Q: What does r²SCAN give for an O vacancy near the interface of Hf0.5Zr0.5O2/SiO2 on Si(001) (1.7 Å into the amorphous Hf0.5Zr0.5O2 from interface 2, the first interface of SiO2 with Hf0.5Zr0.5O2, at a site bonded to 3 Hf) (remark: one site in one model; a metastable level in HSE06; the same calculation in HSE06 missed its lab check)?
A: The thermodynamic charge-state transition energy (+1/0) from the top of the silicon valence band is 0.38 eV.